ZrInSb2 (Amm2), (010) surface, 5.9 Å film
functional: SCAN+rVV10
remark: doubtful: it includes the strain energy of another functional's geometry
surface energy σ: 1.2 J m⁻²

Mn$_2$Ca$_2$O$_2$SSe (#1), neutral V$_\text{Mn}$ (9-fold site), 32-atom cell, chemical potentials of the pure elements
functional: PBEsol
remark: doubtful: it relaxed to a cell whose proportions differ from the given one's by over 8%
E$_{form}$: 2.0 eV

Al$_3$Mn$_8$Hf (#156), Sn$_\text{Al}$ (next to 3 Al, 1 Hf and 12 Mn), 1 out of 9
functional: r2SCAN
remark: doubtful: the cells may be in different spin or electronic states, so their differences needn't come from the stated change
substitution energy E$_{sub}$: 1.1 eV

InSr$_3$O (#194)
functional: PBEsol
elastic stiffness constant C$_{33}$: 84.02 GPa
elastic stiffness constant C$_{44}$: 1.94 GPa
Poisson's ratio ν$_H$ in the Hill approximation: 0.359

MgHfSn2 (R-3m), (10-10) surface, 5.7 Å film
functional: PBEsol
vacuum work function: 3.8 eV

V$_2$TiSe$_6$ (#12)
functional: HISS
remark: doubtful: the cells may be in different spin or electronic states, so their differences needn't come from the stated change
net magnetic moment μ: 0.3 Bohr magnetons per atom

Al$_4$Pd$_3$PtLa$_2$ (#115), Si$_\text{Al}$ (site 2 of 3), 1 out of 16
functional: PET-OMat-S (machine-learned potential)
substitution energy E$_{sub}$: -0.1 eV

Al$_3$Ni$_3$PtCo (#6), neutral V$_\text{Ni}$ (site 1 of 3), 24-atom cell, chemical potentials of the pure elements
functional: MS0
remark: doubtful: it includes the strain energy of another functional's geometry
E$_{form}$: 1.1 eV

Rh$_2$MgSi (001) (#63), thickness t = 17.5 Å
functional: HISS
remark: doubtful: it includes the strain energy of another functional's geometry
surface energy σ: 1.9 J m⁻²

Al$_2$IrCr (110) (#225), thickness t = 6.4 Å
functional: r2SCAN
vacuum work function: 4.9 eV

B$_5$SbAs$_4$ (#160)
functional: PET-OMat-S (machine-learned potential)
V/N: 15 Å^3/atom

ordered Mg$_{0.25}$Zn$_{0.75}$O (#139), neutral V$_\text{Mg}$, 40-atom cell, chemical potentials of the pure elements
functional: MACE-MPA-0 (machine-learned potential)
E$_{form}$: 5.4 eV